Q: What does r2SCAN+rVV10 give for La2 N1 P1 Se4 [P21]?
A: The E_form is -1.4 eV per atom.

Task: estimate the r²SCAN result for Ag5 F12 H2 [P21/c].
Answer: E_form -1.4 eV per atom